{"formula": "Al3Pt5", "sg": "#55", "case": "Ni substitutional on Pt (next to 5 Al and 7 Pt), 1-in-20 replacement", "xc": "r2SCAN+rVV10", "substitution energy [eV]": 0.48}
{"formula": "AlGaPSb", "sg": "#6", "case": "Sn substitutional on Al (site 1 of 3), 1-in-12 replacement", "xc": "PBEsol", "substitution energy [eV]": 1.35}
{"formula": "Chevrel-phase Mo6NaSe8", "case": "S substitutional on Se (next to 4 Mo), 1-in-16 replacement", "xc": "PBEsol", "substitution energy [eV]": -0.39}
{"formula": "Ag2KRbTe2", "sg": "#164", "case": "Pb substitutional on Ag, 1-in-8 replacement", "xc": "LDA", "remark": "doubtful: it includes the strain energy of another functional's geometry", "substitution energy [eV]": 1.38}
{"formula": "Mo2S5TeW", "sg": "#156", "case": "Sb substitutional on Te, 1-in-7 replacement", "xc": "LDA", "remark": "doubtful: it includes the strain energy of another functional's geometry", "substitution energy [eV]": 0.79}
{"formula": "Cd5MgS2Se4", "sg": "#146", "case": "In substitutional on Cd (next to 1 S and 3 Se), 1-in-10 replacement", "xc": "HSE06", "remark": "doubtful: it includes the strain energy of another functional's geometry", "substitution energy [eV]": 1.26}
{"formula": "stannite Cu2CdSnSe4", "sg": "I-42m", "case": "Sc substituting for Cu, 1 in 10", "xc": "rev-vdW-DF2", "remark": "doubtful: it includes the strain energy of another functional's geometry", "substitution energy [eV]": -1.98}
{"formula": "CaSb2", "sg": "Fddd", "case": "As substituting for Sb (next to 4 Ca and 8 Sb), 1 in 16", "xc": "PBEsol", "substitution energy [eV]": 0.09}